DFT results

* CoSi (P213), freestanding 0.62 nm thick membrane with (110) surface orientation, made, N = 12 layers, Si-terminated both sides, cleaved 0.58 Å above the next mixed Co/Si layer, O coverage 3.7 nm⁻² (ordered, top face only): PBEsol on rescaled r2SCAN geometries (remark: functionals differ widely on its moments) max. site magnetic moment 0.21 Bohr magnetons, min. on-site moment μ_min (negative if antiparallel to μ_max) -0.11 Bohr magnetons, signed sum of atomic magnetic moments in the 17-atom cell 0.22 Bohr magnetons
* Al3Zr (I4/mmm), isolated [100] nanowire with a diameter of 1.15 nm, made, D023, Al18Zr6 per 24-atom repeat: r2SCAN meta-GGA (remark: magnetic here, unlike the bulk, perhaps spuriously; functionals differ widely on its moments; another spin state competes) max. site magnetic moment 0.14 Bohr magnetons, min. on-site moment μ_min (negative if antiparallel to μ_max) -0.01 Bohr magnetons, signed sum of atomic magnetic moments in the 24-atom cell 0.43 Bohr magnetons